{"formula": "Zr3HfO8", "sg": "#1", "case": "oxygen vacancy defect, crystallographic site 1a located at 0.34, 0.36, 0.4", "xc": "r2SCAN with HSE06 band edges", "remark": "further charges may be stable", "zero phonon line (hole capture at charge +1) [eV]": 3.49, "relaxation energy (hole capture at charge +1) [eV]": 0.96, "mean phonon energy (hole capture at charge +1) [meV]": 53, "lower bound on the Huang Rhys factor (hole capture at charge +1)": 18.0, "classical barrier to nonradiative capture (hole capture at charge +1) [eV]": 1.68, "emission peak if radiative (hole capture at charge +1) [eV]": 2.54}
{"formula": "cesium fluoroborate (CsBF4)", "sg": "#62", "case": "fluorine self-interstitial", "xc": "r2SCAN with HSE06 band edges", "zero phonon line (electron capture at charge 0) [eV]": 6.33, "relaxation energy (electron capture at charge 0) [eV]": 2.54, "emission peak if radiative (electron capture at charge 0) [eV]": 3.79, "emission width at 300 K (electron capture at charge 0) [eV]": 0.97}